{"formula": "diamond cubic Si", "case": "point defect S(Si), charge +2, no free-carrier scattering, 1e20 defects/cm³", "xc": "HSE06 (partly with r²SCAN force constants) + T-matrix and Boltzmann transport", "remark": "the same calculation in r2SCAN missed its lab check on dopants that give free carriers; from a small supercell, whose images affect the defect strongly", "lattice thermal conductivity κL at 200 K [W/(m K)]": 220, "lattice thermal conductivity κL at 400 K [W/(m K)]": 97.6, "lattice thermal conductivity κL at 600 K [W/(m K)]": 63.3}
{"formula": "solid Cu2(C14H25N2O)2 (C14H25N2O has SMILES COC(=NC1CCCCC1)[N-]C1CCCCC1)", "case": "molecular crystal, space group P21/c, 2 formula units per primitive cell", "xc": "PBE0-D4//rev-vdW-DF2", "remark": "the same calculation in rev-vdW-DF2 missed its lab check on differences between like compounds; melting and decomposition are ignored; this method overstates metal-organics' vapor pressures, on average over tenfold; a very soft mode may overstate the entropy and pressure", "decadic logarithm of the saturation pressure p_sat in Pa at 25 °C": -8.4, "decadic logarithm of the saturation pressure p_sat in Pa at 225 °C": 3.9, "decadic logarithm of the saturation pressure p_sat in Pa at 275 °C": 5.6, "decadic logarithm of the saturation pressure p_sat in Pa at 325 °C": 7.0, "sublimation point at 1 Torr [K]": 453}
{"formula": "hydrogen interstitial defect in amorphous In-Ga-Zn oxide of metal composition In:Ga:Zn = 3:1:2", "case": "mean over samples", "xc": "r²SCAN + transition-state theory", "remark": "a learned potential made the glass; the activation energy is too high, to judge by measurements", "log10 of the defect diffusivity in cm²/s, charge +1, 100 °C": -18.0, "log10 of the defect diffusivity in cm²/s, charge +1, 200 °C": -14.5, "log10 of the defect diffusivity in cm²/s, charge +1, 300 °C": -12.3, "log10 of the defect diffusivity in cm²/s, charge +1, 400 °C": -10.7}
{"formula": "reaction Rh(hfac)(CO)2(g) + 5/2 chd(g) → Rh(s) + 5/2 C6H6(g) + 2 CF3CHO(g) + 2 CO(g) + CH4(g)", "case": "chd: 1,3-cyclohexadiene, hfac: hexafluoroacetylacetonate", "xc": "ωB97M(2) with measured sublimation enthalpies", "remark": "the same calculation in ωB97M-V missed its lab check", "enthalpy of reaction at 298 K [eV]": -0.23}
{"formula": "m-HfO2 (111) slab in vacuum (P21/c, 8 cation layers)", "case": "with 4 × (O replaced by 2 F) on each face per 49 Å² cell", "xc": "r²SCAN+rVV10", "remark": "not checked against measurements", "cation-plane spacing d(1–2), numbered from the outermost plane, mean of top and bottom [Å]": 2.890, "cation-plane spacing d(2–3), numbered from the outermost plane, mean of top and bottom [Å]": 2.810, "cation-plane spacing d(3–4), numbered from the outermost plane, mean of top and bottom [Å]": 2.810, "cation-plane spacing d(4–5), numbered from the outermost plane, mean of top and bottom [Å]": 2.809}
{"formula": "RuCp2 adsorbed on amorphous SiO2 with 4.1 F per nm²", "case": "coverage 0.69 per nm², intact", "xc": "r²SCAN+rVV10", "remark": "not checked against measurements; one small patch, and a learned potential made the glass; the surface is metastable, as it has a lower form", "ΔE_ads (negative means binding) [eV]": -0.60}
{"formula": "amorphous InGaZnO_x (In/Ga/Zn molar ratio 3/1/1)", "case": "O atom (bonded to 2 In, 1 Ga and 1 Zn; 2.79 Å from the defect) at an O vacancy holding two H (charge 0; as two H on metals; the missing O was bonded to 2 In and 2 Zn; nearest metals Zn at 1.9 Å, In at 2.2 Å, Zn at 2.5 Å, In at 2.5 Å and Zn at 3.0 Å)", "xc": "LAK on r²SCAN geometries", "remark": "such values missed their lab check; a learned potential made the glass", "¹⁷O NMR quadrupolar coupling parameter C_Q [MHz]": 1.61}
{"formula": "the gas-phase dissociation MoH2F → MoH2 + F", "xc": "CCSD(T)//ωB97X-D3(BJ)", "remark": "not checked against measurements", "BDE(0 K) [eV]": 5.19}